At the r²SCAN molecular dynamics level, a recoiling C atom in SiC (F-43m) (bonded to 4 Si, 184-atom cell at 0 K, kicked along [1 0.08 0.09], 55° from pointing at a bonded neighbour, on a line that passes 0.5 Å from the C atom 4.3 Å ahead, one trajectory after a recoil of 22.6 eV) shows a PE at 270.63 fs, referenced to the perfect lattice of 15.42 eV.
According to r²SCAN molecular dynamics, the N primary knock-on atom (PKA) in aluminum nitride (P6_3mc, No. 186) (wurtzite structure, bonded to 4 Al, 192-atom cell at 0 K, kicked along [0.19 0.81 -1 0.17], 14° from pointing at a bonded neighbour, on a line that passes 0.4 Å from the Al atom 1.8 Å ahead, one trajectory after a recoil of 61.6 eV) has a PE at 2.32 fs, referenced to the perfect lattice of 10.85 eV, a PE at 3.52 fs, referenced to the perfect lattice of 30.25 eV, a PE at 5.47 fs, referenced to the perfect lattice of 25.88 eV, a PE at 8.27 fs, referenced to the perfect lattice of 9.23 eV, a PE at 11.83 fs, referenced to the perfect lattice of 14.70 eV and a PE at 17.12 fs, referenced to the perfect lattice of 21.61 eV.
At the PBEsol on r²SCAN geometries level, a recoiling Si atom in Si3N4 (β-Si3N4 structure, bonded to 4 N, 182-atom cell at 0 K, kicked along [-0.11 -0.13 0.24 1], 23° from pointing at a bonded neighbour, on a line that passes 0.7 Å from the N atom 1.6 Å ahead, one trajectory after a recoil of 56.3 eV) (remark: not checked against measurements) shows a maximum potential energy along the trajectory relative to the perfect crystal of 39.69 eV.
According to r²SCAN molecular dynamics, the O primary knock-on atom (PKA) in alumina (corundum structure, bonded to 4 Al, 190-atom cell at 0 K, kicked about 3° off the line of one of its bonds, away from that neighbour, 45° from pointing at a bonded neighbour, 60° from the c axis, on a line that passes 1.0 Å from the O atom 4.5 Å ahead, one trajectory after a recoil of 35.7 eV) has a PE at 2.71 fs, referenced to the perfect lattice of 3.14 eV, a PE at 3.81 fs, referenced to the perfect lattice of 5.93 eV, a PE at 5.52 fs, referenced to the perfect lattice of 10.90 eV, a PE at 8.69 fs, referenced to the perfect lattice of 16.01 eV, a PE at 12.51 fs, referenced to the perfect lattice of 15.55 eV and a PE at 18.45 fs, referenced to the perfect lattice of 17.64 eV.
At the PBEsol on r²SCAN geometries level, the Si primary knock-on atom (PKA) in silicon (Fd-3m, No. 227) (bonded to 4 Si, 144-atom cell at 0 K, kicked along [0.33 0.32 1], 30° from pointing at a bonded neighbour, on a line that passes 1.2 Å from the Si atom 2.0 Å ahead, one trajectory after a recoil of 24.8 eV) (remark: not checked against measurements) shows a maximum potential energy along the trajectory relative to the perfect crystal of 18.16 eV.
At the HSE06 on r²SCAN geometries level, the O primary knock-on atom (PKA) in magnesium oxide (Fm-3m, No. 225) (bonded to 6 Mg, 184-atom cell at 0 K, kicked about 3° off [211], 33° from pointing at a bonded neighbour, on a line that passes 1.1 Å from the Mg atom 1.8 Å ahead, one trajectory after a recoil of 74 eV) (remark: not checked against measurements; the pseudopotentials are a few % off in the closest collision) shows a maximum potential energy along the trajectory relative to the perfect crystal of 50.67 eV.
At the r2SCAN level, the O primary knock-on atom (PKA) in silica (α-quartz structure, bonded to 2 Si, 180-atom cell at 0 K, kicked along [-0.37 -0.63 1 -0.83], 23° from pointing at a bonded neighbour, on a line that passes 0.6 Å from the Si atom 1.5 Å ahead, one trajectory after a recoil of 35.7 eV) (remark: not checked against measurements) shows a maximum potential energy along the trajectory relative to the perfect crystal of 25.56 eV.
At the HSE06 on r²SCAN geometries level, a recoiling Ge atom in SiGe (F-43m) (bonded to 4 Si, 144-atom cell at 0 K, kicked about 3° off [-1-1-1], 3° from pointing at a bonded neighbour, on a line that passes 0.1 Å from the Si atom 2.4 Å ahead, one trajectory after a recoil of 11.9 eV) (remark: not checked against measurements) shows a maximum potential energy along the trajectory relative to the perfect crystal of 10.19 eV.